{"formula": "BaMgS2", "case": "(001) film, about 9 Å thick (on the ordered crystal's own axes)", "xc": "r²SCAN", "EA [eV]": 1.89}